Simulation summary

K2LaRuO6 (Fm-3m) was studied in PBEsol, where its B_0 equals 114 GPa.
HfSi3C4 (Amm2) (Amm2 order) was studied in PBEsol, where its absorption edge at α = 10 μm⁻¹ equals 2.550 eV, its optical reflectance for 589 nm light equals 32.92 %, its index of refraction at 589 nm equals 3.681, its extinction coefficient at 589 nm equals 0.198, its index of refraction at 193 nm equals 2.441 and its extinction coefficient at 193 nm equals 2.318.